Q: What does DFT (r2SCAN) give for Mg6AuIn (#187)?
A: The average atomic basin volume of magnesium from Bader analysis is 8.8 Å^3, the average atomic basin volume of gold from Bader analysis is 55.1 Å^3 and the average atomic basin volume of indium from Bader analysis is 55.3 Å^3.

Task: estimate the r2SCAN+rVV10 result for AgIn3Bi (#11).
Answer: average atomic basin volume of silver from Bader analysis 21.3 Å^3, average atomic basin volume of indium from Bader analysis 25.0 Å^3 and average atomic basin volume of bismuth from Bader analysis 30.3 Å^3

Q: What does DFT (r2SCAN) give for Sr2Rh4ZnSn3 (#115)?
A: The average atomic basin volume of strontium from Bader analysis is 18.6 Å^3, the average atomic basin volume of rhodium from Bader analysis is 23.6 Å^3, the average atomic basin volume of zinc from Bader analysis is 16.1 Å^3 and the average atomic basin volume of tin from Bader analysis is 22.1 Å^3.

Q: What does DFT (r2SCAN) give for Rh3IrB3 (R-3)?
A: The average atomic basin volume of rhodium from Bader analysis is 14.3 Å^3, the average atomic basin volume of iridium from Bader analysis is 15.2 Å^3 and the average atomic basin volume of boron from Bader analysis is 6.3 Å^3.

Q: What does r2SCAN+rVV10 give for Rh2Te2IBr (#8)?
A: The average atomic basin volume of rhodium from Bader analysis is 17.5 Å^3, the average atomic basin volume of tellurium from Bader analysis is 30.6 Å^3, the average atomic basin volume of iodine from Bader analysis is 33.8 Å^3 and the average atomic basin volume of bromine from Bader analysis is 29.5 Å^3.

Task: estimate the r2SCAN+rVV10 result for SrIn2Bi (#123).
Answer: average atomic basin volume of strontium from Bader analysis 19.5 Å^3, average atomic basin volume of indium from Bader analysis 30.1 Å^3 and average atomic basin volume of bismuth from Bader analysis 38.0 Å^3

Q: What does r2SCAN+rVV10 give for CaAgBiTe3 (#11)?
A: The average atomic basin volume of silver from Bader analysis is 21.0 Å^3, the average atomic basin volume of calcium from Bader analysis is 15.5 Å^3, the average atomic basin volume of bismuth from Bader analysis is 25.5 Å^3 and the average atomic basin volume of tellurium from Bader analysis is 40.8 Å^3.

Task: estimate the DFT (r2SCAN) result for Sc5Mg (#123).
Answer: average atomic basin volume of scandium from Bader analysis 22.5 Å^3 and average atomic basin volume of magnesium from Bader analysis 28.1 Å^3

Task: estimate the DFT (r2SCAN) result for EuMo2Ge2N (P4/mmm).
Answer: average atomic basin volume of europium from Bader analysis 18.3 Å^3, average atomic basin volume of molybdenum from Bader analysis 14.9 Å^3, average atomic basin volume of germanium from Bader analysis 19.9 Å^3 and average atomic basin volume of nitrogen from Bader analysis 10.8 Å^3

Q: What does DFT (r2SCAN) give for TiPd2 (#139)?
A: The average atomic basin volume of titanium from Bader analysis is 9.6 Å^3 and the average atomic basin volume of palladium from Bader analysis is 18.1 Å^3.

Q: What does DFT (r2SCAN) give for Hf3ZnN (#12)?
A: The average atomic basin volume of hafnium from Bader analysis is 16.7 Å^3, the average atomic basin volume of zinc from Bader analysis is 20.5 Å^3 and the average atomic basin volume of nitrogen from Bader analysis is 11.6 Å^3.

Q: What does DFT (r2SCAN) give for BaNi2Ge2 (#139)?
A: The average atomic basin volume of barium from Bader analysis is 26.5 Å^3, the average atomic basin volume of nickel from Bader analysis is 15.2 Å^3 and the average atomic basin volume of germanium from Bader analysis is 22.4 Å^3.